| Compound | Space group | Case | expt. | Functional | Remark | Result |
|---|---|---|---|---|---|---|
| Ni2TlS2(101) surface | I4/mmm | film thickness 3.6 Å | - | LDA | doubtful: it includes the strain energy of another functional's geometry | surface energy 0.56 J/m² |
| PdNiGe2(010) surface | P21/m | film thickness 3.6 Å | - | PBE | - | surface energy 0.97 J/m² |
| Ta3TiZn2Si2 | Fmm2 | - | - | PBEsol | - | calculated band gap 0.00 eV |
| LiBiSeTe | Pmn21 | (100) surface, 6.7 Å film | - | PBEsol | - | calculated band gap 0.63 eV |
| Bi5SbSeTe8 | Cm | - | - | r2SCAN+D4 | - | calculated band gap 0.35 eV |
| Ga2AlP3(11-20) surface | P3m1 | film thickness 7.7 Å | - | HSE06@PBE | - | ionization potential 5.95 eV |
| FeCoNi | Imm2 | - | - | MEAM (force field) | without LO-TO splitting | top optical phonon 286 cm⁻¹ |
| FeSi-type RuSi(001) surface | - | film thickness 11.8 Å | - | PBEsol | - | work function 4.74 eV |
| In2GaP3 | Cm | - | - | PBEsol | doubtful: it relaxed to a cell whose proportions differ from the given one's by over 8% | hole mass (harmonic mean over directions) 0.151 m_e |
| HgIn | R-3m | - | - | WC | - | density of states within about 0.4 eV of the Fermi level 0.364 states/eV per atom |
| Nb2S5 | C2 | - | - | r²SCAN | doubtful: it relaxed to a cell whose proportions differ from the given one's by over 8% | volume 25.0 Å³ per atom |
| GaAl4P4As | R3m | - | - | PBEsol | - | elastic constant C13 43.83 GPa; elastic constant C33 162.5 GPa; elastic constant C44 39.95 GPa; Poisson's ratio (Hill average) 0.269; Vickers hardness (empirical estimate) 6.879 GPa; longitudinal speed of sound in a polycrystal 6.931 km/s |
| CoNi2Si4Ge2 | Imm2 | - | - | LDA | - | density of states within about 0.4 eV of the Fermi level 0.261 states/eV per atom |
| CoCu2 | P-3m1 | - | - | PET-OMat-S (machine-learned potential) | - | lowest optical phonon at the zone centre (negative if imaginary) 101.3 cm⁻¹ |
| galena (PbS) | Fm-3m | (001) surface plane, film thickness 5.9 Å | bulk PbS (Fm-3m): band gap 0.41 eV (direct) | LAK | - | calculated band gap 2.21 eV |
| zinc-blende SiGe(110) surface | - | 3.9 Å thick hydrogen-passivated film | - | PBE0@PBE | - | ionization potential 5.74 eV |
| Ti5NiBPbSi | Pm | - | - | MACE-MPA-0 (machine-learned potential) | - | shear modulus (Hill average) 68.31 GPa; Young's modulus (Hill average) 175.2 GPa; highest zone-centre vibration of the computed cell 468.6 cm⁻¹; energy of mixing from Ti5NiBSi2 and Ti5NiBPb2 in the Amm2 structure 10.99 meV/atom; Poisson's ratio (Hill average) 0.283; longitudinal speed of sound in a polycrystal 5.847 km/s |
| ilmenite-type MgTiO3(11-20) surface | - | film thickness 10.1 Å | - | LDA+U | - | electron affinity 3.77 eV |
| karrooite (MgTi2O5) | Cmcm | (001) surface plane, film thickness 5.1 Å | - | WC | doubtful: it includes the strain energy of another functional's geometry | surface energy 1.45 J/m² |
| rock-salt ZrC | Fm-3m | neutral Zr interstitial, 54-atom cell, Zr-rich | - | r²SCAN | - | defect formation energy 9.50 eV |
| WMoS4 | Pmmn | Al substituting for Mo, 12.5% Al | - | rev-vdW-DF2 | doubtful: the moment doesn't fit the electron count, so bands are partly filled on this k-mesh | net spin moment of the cell 0.897 μB; largest spin moment on one atom 0.205 μB |
| RuPdGeSi | P21 | (100) surface, 14.4 Å film | - | PBEsol | - | surface energy 1.56 J/m² |
| Sn2Ge3Si7 | P3m1 | neutral germanium-site vacancy (V_Ge) (site 2 of 3), 36 atoms per supercell, pure elements as reference | - | PBEsol | - | defect formation energy 3.12 eV |
| GeCSi6 | Pm | - | - | PET-OMat-S (machine-learned potential) | - | energy of mixing from GeSi3 and CSi3 in the P2/m structure 17.94 meV/atom |
| KNaLa2Sn4O12 | Pmm2 | - | - | PBE | - | energy of formation -2.09 eV per atom |
| CdZn4Se5 | Cm | - | - | PET-OMAD-S (machine-learned potential) | - | volume 23.5 Å³ per atom |
| Zn2CdMn3Te6 | P312 | - | - | PBE | not the ground state | density of states within about 0.4 eV of the Fermi level 0.469 states/eV per atom; spin polarisation near the Fermi level -2.71 %; largest spin moment on one atom 4.098 μB |
| KInS2(11-20) surface | R-3m | film thickness 7.9 Å | - | r²SCAN | - | electron affinity 2.49 eV |
| Ti2NbCN2 | P3m1 | carbon-site selenium (Se_C), substituted fraction x = 1/4 | - | PBE | - | lattice constant a 3.123 Å; lattice constant c 7.660 Å; mean distance from the doped site to its 6 nearest neighbours 2.461 Å; change in volume per atom 5.870 % |
| InAlN2 | I-42d | neutral N vacancy, 32-atom cell, from the pure elements | - | PET-OMat-S (machine-learned potential) | - | defect formation energy 2.44 eV |
| MgCd3Zn2O6 | P3m1 | neutral zinc-on-cadmium antisite defect (Zn_Cd) (site 3 of 3), 48 atoms per supercell, pure elements as reference | - | PBEsol | - | defect formation energy -1.08 eV |
| AlBN2 | Amm2 | - | - | r2SCAN+rVV10 | - | volume 10.6 Å³ per atom |